First-principles data

HSE06+D3(BJ) run on C18H10Br2O2S2 (P21/c) finished: heat of formation = -0.09 eV atom⁻¹
rev-vdW-DF2 run on copper indium telluride (Pm) finished: heat of formation = -0.09 eV atom⁻¹ [experimental value: CuInTe2 (I-42d): formation enthalpy = -107.1 kJ/mol, or -0.2775 eV/atom]
r²SCAN run on Ba2Zr2N5 (P4/mmm) finished: heat of formation = -0.99 eV atom⁻¹
GGA-PBEsol run on BaPdGa (P21/c) finished: heat of formation = -0.63 eV atom⁻¹
r²SCAN run on BaCaNH (P63mc) (remark: doubtful: two programs disagree under PBEsol) finished: heat of formation = -0.64 eV atom⁻¹
vdW-DF-C09 run on gallium vanadate (I41/amd) (remark: doubtful: it includes the strain energy of another functional's geometry) finished: heat of formation = -2.28 eV atom⁻¹
BEEF-vdW run on Ba2NbO4 (I4/mmm) finished: heat of formation = -2.86 eV atom⁻¹
HSE run on Y2IrPd3 (R-3m) (remark: doubtful: it includes the strain energy of another functional's geometry) finished: heat of formation = -0.86 eV atom⁻¹
MACE-MPA-0 (machine-learned potential) run on Ti2Nb2Si3 (R-3m) finished: heat of formation = -0.29 eV atom⁻¹
PET-OMAD-S (machine-learned potential) run on magnesium nitride (P-3m1) finished: heat of formation = -0.72 eV atom⁻¹ [experimental value: Mg3N2 (Ia-3): formation enthalpy = -116 kcal/mol (298 K)]
GGA-PBEsol run on Sc5AsS4 (Immm) finished: heat of formation = -1.91 eV atom⁻¹
rVV10 run on ErSBr (Pmmn) finished: heat of formation = -2.18 eV atom⁻¹
LDA run on AlGaNAs (Pmm2) (remark: doubtful: it includes the strain energy of another functional's geometry) finished: heat of formation = -0.45 eV atom⁻¹
MACE-MPA-0 (machine-learned potential) run on MnNi5Al4 (P4/mmm) finished: heat of formation = -0.54 eV atom⁻¹
GGA-PBEsol run on LaFePdSb2 (P4/nmm) finished: heat of formation = -0.68 eV atom⁻¹
LDA run on ScCa2TaO6 (P4/mmm) (remark: doubtful: it includes the strain energy of another functional's geometry) finished: heat of formation = -3.55 eV atom⁻¹
SOGGA run on BaGeBr6 (Fm-3m) finished: heat of formation = -1.09 eV atom⁻¹
r²SCAN+rVV10 run on Ti4MnMoNi2 (P4/mmm) finished: heat of formation = -0.28 eV atom⁻¹
HSE run on Cs6RbKHg4P4 (Cm) (remark: doubtful: it includes the strain energy of another functional's geometry) finished: heat of formation = -0.26 eV atom⁻¹
GGA-PBEsol run on KAlS2 (C2) finished: heat of formation = -1.27 eV atom⁻¹
AM05 run on potassium molybdate (Fd-3m) (remark: doubtful: it includes the strain energy of another functional's geometry) finished: heat of formation = -2.13 eV atom⁻¹ [experimental value: K2MoO4 (C2/m): formation enthalpy = -1498.7 kJ/mol (298 K)]
r²SCAN+D3(BJ) run on As2OS2 (P4/nmm) finished: heat of formation = -0.33 eV atom⁻¹
HSE run on lithium aluminum selenide (R3m) (remark: doubtful: it includes the strain energy of another functional's geometry) finished: heat of formation = -1.11 eV atom⁻¹
LDA run on YPt3B2 (P6/mmm) finished: heat of formation = -0.60 eV atom⁻¹
LDA run on V2InGe (P4/mmm) (remark: doubtful: it includes the strain energy of another functional's geometry) finished: heat of formation = 0.02 eV atom⁻¹
LDA run on FeNi3B4 (Pmm2) finished: heat of formation = -0.36 eV atom⁻¹
r²SCAN run on Au3AsS4 (Pmn21) finished: heat of formation = -0.01 eV atom⁻¹
HSE run on Fe4Co2PdNi (Amm2) (remark: doubtful: it includes the strain energy of another functional's geometry) finished: heat of formation = -0.16 eV atom⁻¹
optPBE-vdW run on CuAg2NbS3Te (Cm), Cm order with 50% unlike pairs (remark: doubtful: it includes the strain energy of another functional's geometry) finished: heat of formation = -0.51 eV atom⁻¹
r²SCAN+D3(BJ) run on Ca2PbCl6 (P-31m), ordered P-31m structure with 33% unlike-atom pairs finished: heat of formation = -2.29 eV atom⁻¹
rev-vdW-DF2 run on Hf2ReS3Se3 (Cm) (remark: doubtful: it includes the strain energy of another functional's geometry) finished: heat of formation = -1.07 eV atom⁻¹
r²SCAN run on Ca3TaO6 (C2/m) finished: heat of formation = -3.04 eV atom⁻¹